Calculated properties

## Zn2PtNi (space group P4/mmm, tetragonal)
r²SCAN results
density: 12.30 g/cm^3
cohesive energy (E_coh): 3.76 eV/atom
Fermi-level density of states: 0.294 per eV per atom

## La3CaN (space group Pm-3m, cubic)
r²SCAN results
density: 5.26 g/cm^3
E_compound − E_competing phases: 95 meV/atom
cohesive energy (E_coh): 4.26 eV/atom
Fermi-level density of states: 1.15 per eV per atom

## CaLiN (space group P42/mmc, tetragonal)
r²SCAN results
density: 2.21 g/cm^3
E_compound − E_competing phases: 14 meV/atom
cohesive energy (E_coh): 3.58 eV/atom

## OsGe2 (space group C2/m)
r²SCAN results
density: 11.82 g/cm^3
E_compound − E_competing phases: -11 meV/atom
cohesive energy (E_coh): 5.35 eV/atom
measured: density 11.9 g/cm³ (monoclinic, X-ray density)

## Cd2SI2 (space group R-3m, rhombohedral)
r2SCAN+rVV10 results
density: 5.90 g/cm^3
E_compound − E_competing phases: 54 meV/atom
cohesive energy (E_coh): 2.41 eV/atom

## MnSc3C4 (space group Immm, orthorhombic)
r²SCAN results
density: 4.33 g/cm^3
E_compound − E_competing phases: -32 meV/atom
cohesive energy (E_coh): 6.28 eV/atom
Fermi-level density of states: 0.25 per eV per atom

## rock-salt SnAs (space group Fm-3m)
r²SCAN results
density: 6.77 g/cm^3
E_compound − E_competing phases: 29 meV/atom
cohesive energy (E_coh): 3.11 eV/atom
Fermi-level density of states: 0.31 per eV per atom

## BiPbRh2Cs (space group P4/nmm, tetragonal)
r²SCAN results
density: 8.48 g/cm^3
E_compound − E_competing phases: 46 meV/atom
cohesive energy (E_coh): 3.57 eV/atom
Fermi-level density of states: 0.32 per eV per atom

## Rh2LuB2 (space group I4/mmm, tetragonal)
GGA-PBEsol results
density: 10.82 g/cm^3
Fermi-level density of states: 0.35 per eV per atom

## BaKSb (space group F-43m, cubic)
r²SCAN results
density: 3.53 g/cm^3
E_compound − E_competing phases: 40 meV/atom
cohesive energy (E_coh): 2.79 eV/atom

## rhombohedral perovskite NiLaO3
GGA-PBEsol results
density: 7.46 g/cm^3
Fermi-level density of states: 0.38 per eV per atom
measured: density 7.219 g/cm³ (rhombohedral)

## MoCaN2 (space group P63/mmc, hexagonal)
r²SCAN results
density: 6.07 g/cm^3
cohesive energy (E_coh): 5.41 eV/atom

## NaNO3 (space group Cc, monoclinic)
r²SCAN results
density: 2.25 g/cm^3
cohesive energy (E_coh): 3.85 eV/atom
measured: NaNO3 (R-3c): cohesive energy 1795.4 kJ/mol (enthalpy of atomisation at 298 K); NaNO3 (soda niter, R-3c): density 2.261 g/cm³ (from X-ray cell)

## Ni2SrSi2 (space group I4/mmm, tetragonal)
r²SCAN results
density: 5.22 g/cm^3
E_compound − E_competing phases: 155 meV/atom
cohesive energy (E_coh): 4.52 eV/atom
Fermi-level density of states: 0.52 per eV per atom

## W4Mg3Se8Br6 (space group P312, trigonal)
r2SCAN+rVV10 results
density: 6.27 g/cm^3
E_compound − E_competing phases: 16 meV/atom
cohesive energy (E_coh): 4.38 eV/atom

## ThBeSi (space group I41md)
r2SCAN+rVV10 results
density: 7.82 g/cm^3
E_compound − E_competing phases: 30 meV/atom
cohesive energy (E_coh): 5.68 eV/atom
Fermi-level density of states: 0.07 per eV per atom